diamond cubic Si (Fd-3m), Au on Si's site, charge +1, spin 1, about Cs symmetry
functional: DD-PBE0 on HSE06 geometries
remark: the ground state is unsure
summed spin population Σρ(Au): 0.31 electrons
summed spin population Σρ(Si): 1.69 electrons